Computed values

* gamma′-Co3Nb: DFT (PBE) mean atomic volume 12.0 A^3/atom
* MnS in I-4m2, +2% biaxial strain in the (001) plane, other dimensions held: DFT (PBE) theoretical band gap 1.33 eV
* orthorhombic NbSc5 in No. 25: DFT (PBEsol) formation enthalpy 0.09 eV atom⁻¹
* orthorhombic CrMoO6 in No. 38, (001) in-plane biaxial strain of +1.2%: DFT (PBEsol) hole effective mass (harmonic mean over directions) 1.503 m0, strain-induced change in total energy 2.019 meV atom⁻¹, average in-plane stress (σxx + σyy)/2 (tensile > 0) 2.203 GPa
* hexagonal RhCo in No. 187, lattice fixed to that of CoFe: DFT (PBEsol) total magnetic moment per atom 0.66 Bohr magnetons per atom
* trigonal Hg2STe in No. 156: Stillinger-Weber (force field) Voigt–Reuss–Hill shear modulus 16.03 GPa, Young's modulus E in the Hill approximation 43.49 GPa, elastic stiffness constant C11 68.90 GPa, elastic stiffness constant C12 40.29 GPa, elastic stiffness constant C13 38.88 GPa, elastic stiffness constant C33 82.85 GPa
* monoclinic Al3As2Sb in No. 10: PET-MAD-S 1.6 (machine-learned potential) B0 77 GPa
* monoclinic VNbO4 in No. 10: DFT (PBE) (remark: not the ground state) formation enthalpy -2.47 eV atom⁻¹
* rhombohedral Mg2SiGeO6 in No. 146: PET-OMat-S (machine-learned potential) elastic stiffness constant C44 83.35 GPa, Poisson's ratio from the Hill-averaged bulk and shear moduli 0.253, longitudinal sound speed in the polycrystalline material 8.577 km/s, polycrystalline transverse sound velocity 4.933 km/s, Debye temperature from elastic wave velocities 768.2 K
* tetragonal copper monosulfide (CuS) in No. 131, under biaxial strain of +3% in the (001) plane, other dimensions fixed: DFT (PBEsol) mean density of states in a window of roughly ±0.2 eV centred on EF 0.397 states/eV per atom, average Fermi velocity 6.190 10⁵ m/s, strain-induced change in total energy 12.90 meV atom⁻¹
* Sr3NbRu2O9 in Cmmm, -1% biaxial strain in the (001) plane: DFT (PBE) mean atomic volume 12.6 A^3/atom
* hexagonal PbGaIr2 in No. 187: DFT (PBEsol) (remark: doubtful) mean density of states in a window of roughly ±0.2 eV centred on EF 0.399 states/eV per atom